Simulation summary

1. amorphous InGaZnO4, O atom (bonded to 2 In, 1 Ga and 1 Zn; 4.00 Å from the defect) at interstitial H (charge -1; as H on metal; nearest metals Zn at 1.7 Å, In at 1.8 Å, Ga at 2.9 Å, Zn at 3.0 Å and In at 3.2 Å): r2SCAN meta-GGA (remark: such values missed their lab check; a learned potential made the glass; usually not the lowest form at this charge; includes a lasting rearrangement of the glass) C_Q(¹⁷O) 1.39 MHz, asymmetry parameter η of the electric field gradient tensor 0.64